Computed values

At the r²SCAN+rVV10 level, CsPS4 (C2221) shows a hole self-trapping energy of 0.24 eV and a self-trapped hole (STH) level above E_v of 0.78 eV.
According to r²SCAN, ScNb3C4(201) surface (Cmmm, #65) has a WF of 3.59 eV.
According to r²SCAN+rVV10, the (001) surface of Hf2RuTe2 (I4/mmm) has a WF of 3.95 eV.
According to r²SCAN, the (10-1) surface of Sc6As5S (C2/m) (remark: on (10−1), O next to Sc, H to As and Sc) has a ΔE‡_diss(H2O*, r²SCAN) of 0.90 eV, an energy barrier for dissociating gaseous H2O on the surface (r²SCAN) of 0.07 eV, a r2SCAN energy of H2O fragments coadsorbed on neighboring sites of -0.05 eV and an E_TS for H2O dissociation in r2SCAN of 0.07 eV.
According to r²SCAN+rVV10, Zr6SiBr12(4-3-11) surface (R-3, #148) (remark: perhaps lowered by a distortion) has a γ_surf of 0.33 J/m².
According to r²SCAN, Zr32N43 (C2/m) has a ΔE_f of -1.76 eV atom⁻¹.
At the HSEsol level, Ba8Bi8AuCl39 (P2) shows a computed band gap in the presence of spin-orbit coupling of 1.45 eV, a D_calc of 3.65 g/cm^3 and a formation energy with respect to competing phases of 107 meV per atom.
At the r²SCAN level, Mo2N (dimolybdenum nitride) (Cmcm, #63) shows an incompressibility of 324 GPa. When Mo2N (phase not stated) is measured, the bulk modulus is 301 GPa.